Computed values

RbGdTi2O6 in Cmc21; a learned potential, harmonic, on a structure that the potential relaxed and DFT didn't; MLIP-predicted lowest ω$_{opt}$(Γ) (< 0 if imaginary): -22 1/cm; ω$_{max}$(Γ) (MLIP, no LO-TO splitting): 841 1/cm; minimum phonon frequency over cell-doubling q-points with a machine-learned interatomic potential (negative values denote imaginary frequencies): 41 1/cm; MLIP minimum phonon frequency ω$_{min}$ (negative if imaginary, otherwise 0): -22 1/cm; maximum phonon frequency (machine-learning potential): 842 1/cm
Ta$_{3}$W$_{2}$B$_{5}$ in C2/c, No. 15; a learned potential, harmonic, on a structure that the potential relaxed and DFT didn't; MLIP-predicted lowest ω$_{opt}$(Γ) (< 0 if imaginary): 137 1/cm; ω$_{max}$(Γ) (MLIP, no LO-TO splitting): 683 1/cm; minimum phonon frequency over cell-doubling q-points with a machine-learned interatomic potential (negative values denote imaginary frequencies): 82 1/cm; MLIP minimum phonon frequency ω$_{min}$ (negative if imaginary, otherwise 0): 0 1/cm; maximum phonon frequency (machine-learning potential): 689 1/cm; ⟨ω$_{ph}$⟩ (ML potential): 370 1/cm